When an O atom (bonded to 2 In and 2 Ga; 3.83 Å from the defect) at interstitial H (charge -1; as H on metal; nearest metals Ga at 1.8 Å, In at 1.9 Å, Ga at 2.7 Å, Zn at 3.0 Å and In at 3.1 Å) in amorphous InGaZnO4 is calculated with r²SCAN (remark: such values missed their lab check; a learned potential made the glass; usually not the lowest form at this charge), the quadrupole coupling C_Q of ¹⁷O is -2.90 MHz and the field-gradient asymmetry η is 0.86.